[DFT (PBE)] trigonal Li₂CaAg₃ (P-3m1, no. 164): density = 5.178 g/cm³, mean distance to the nearest neighbour = 2.767 Å, lattice constant a = 4.611 Å, lattice constant c = 6.576 Å, mean distance from Li to its 8 nearest neighbours = 2.852 Å, mean distance from Ca to its 8 nearest neighbours = 3.210 Å
[MACE-MPA-0+D3(BJ) (machine-learned potential)] rhombohedral Mg₂LaTaO₆ (R-3, no. 148): bulk modulus = 151 GPa